Simulation summary

When the tetragonal SnPb₄S₅ (110) surface in #87 (thickness t = 6.6 Å) is calculated with HISS (remark: doubtful: it includes the strain energy of another functional's geometry), the surface energy is 0.26 J/m2. When the tetragonal LaBa₃O₄ (100) surface in #139 (thickness t = 5.4 Å) is calculated with r²SCAN+D4, the surface energy is 0.33 J/m2. We ran PBEsol+D3 on the orthorhombic BaSrCdPBi (110) surface in #36 (thickness t = 13.3 Å) (remark: doubtful: it includes the strain energy of another functional's geometry) and found that its surface energy is 0.85 J/m2. We ran MEAM (force field) on the (110) surface of Co4Cu in I4/m (11.7 Å film) and found that its surface energy is 2.16 J/m2. We ran vdW-DF3-opt1 on the orthorhombic InRh₂Y₂ (010) surface in #71 (thickness t = 8.7 Å) (remark: doubtful: it includes the strain energy of another functional's geometry) and found that its surface energy is 1.66 J/m2. We ran PET-OMat-S (machine-learned potential) on the monoclinic CdCu₂GeSeTe₃ (010) surface in #8 (thickness t = 12.8 Å) and found that its surface energy is 0.41 J/m2. When the trigonal SnIn₂Rh₂ (10-10) surface in #164 (thickness t = 11.5 Å) is calculated with r2SCAN meta-GGA, the surface energy is 1.39 J/m2. When the tetragonal Al₂CuCo₂ (110) surface in #139 (thickness t = 8.0 Å) is calculated with DFT (PBEsol), the surface energy is 1.77 J/m2. When the orthorhombic Al₃GaBAs₅ (100) surface in #44 (thickness t = 3.9 Å) is calculated with DFT (PBEsol), the surface energy is 0.63 J/m2. We ran HISS on the hexagonal Hf₃O (11-20) surface in #182 (thickness t = 13.8 Å) (remark: doubtful: it includes the strain energy of another functional's geometry) and found that its surface energy is 2.80 J/m2. When the orthorhombic Ti₂Hf₃C₂N₃ (010) surface in #44 (thickness t = 8.9 Å) is calculated with HSE06 hybrid DFT (remark: doubtful: it includes the strain energy of another functional's geometry), the surface energy is 1.55 J/m2. When the orthorhombic IrTiGe (001) surface in #62 (thickness t = 3.7 Å) is calculated with HSE06 hybrid DFT (remark: doubtful: it includes the strain energy of another functional's geometry), the surface energy is 1.92 J/m2. When the trigonal Y₃C₂ (11-20) surface in #164 (thickness t = 5.4 Å) is calculated with HSE06 hybrid DFT (remark: doubtful: it includes the strain energy of another functional's geometry), the surface energy is 1.66 J/m2. When the monoclinic Zn₂CaRb₂Se₄ (010) surface in #12 (thickness t = 6.2 Å) is calculated with DFT (PBEsol), the surface energy is 0.56 J/m2. When the monoclinic In₆PSb₅ (100) surface in #12 (thickness t = 12.9 Å) is calculated with DFT (PBEsol), the surface energy is 0.48 J/m2. When the rhombohedral Sn₄MgTe₅ (11-20) surface in #166 (thickness t = 8.8 Å) is calculated with r2SCAN meta-GGA, the surface energy is 0.19 J/m2. We ran DFT (PBEsol) on the orthorhombic RuWV₄ (100) surface in #65 (thickness t = 10.5 Å) and found that its surface energy is 3.17 J/m2. We ran DFT (PBEsol) on the tetragonal CoCeGe₃ (100) surface in #107 (thickness t = 10.6 Å) and found that its surface energy is 1.25 J/m2. When the (110) surface of Ta5W4 in I4/mmm (6.8 Å film) is calculated with HSE06 hybrid DFT (remark: doubtful: it includes the strain energy of another functional's geometry), the surface energy is 3.10 J/m2. When the tetragonal Pt₃TaMg₂ (110) surface in #123 (thickness t = 8.1 Å) is calculated with HSE06 hybrid DFT (remark: doubtful: it includes the strain energy of another functional's geometry), the surface energy is 1.89 J/m2. When the tetragonal ZrNiGeAs (100) surface in #129 (thickness t = 7.4 Å) is calculated with MACE-MPA-0 (machine-learned potential), the surface energy is 1.39 J/m2. When the hexagonal CoVSi (11-20) surface in #186 (thickness t = 7.7 Å) is calculated with r²SCAN-L (remark: doubtful: it includes the strain energy of another functional's geometry), the surface energy is 2.57 J/m2. When the (001) surface of ScSi in Pnma (7.9 Å film) is calculated with PET-MAD-S 1.6 (machine-learned potential), the surface energy is 1.80 J/m2. We ran DFT (PBEsol) on the rhombohedral Mo₃W₄ (11-20) surface in #160 (thickness t = 6.7 Å) and found that its surface energy is 3.47 J/m2.